## In2BNP2 (Cm), -0.75% uniaxial strain along [001]
r²SCAN results
lattice constant a: 11.86 Å
lattice constant b: 3.610 Å
lattice constant c: 5.255 Å
density: 5.131 g/cm³
mean distance to the nearest neighbour: 1.934 Å
shortest distance from In to its first shell of neighbours: 2.203 Å

## MgPt3In2 (P-3m1)
HSE06 results
density of states within about 0.2 eV of the Fermi level: 0.296 states/eV per atom